Task: estimate the rev-vdW-DF2 result for Cr substituting for Sn in SnPtSe4 in P-3m1 (1 in 4).
Answer: ΔE_sub -0.5 eV

Q: What does DFT-PBEsol give for Li substituting for Cu in SrCu2As2 in I4/mmm (1 in 10)?
A: The ΔE_sub is -0.9 eV.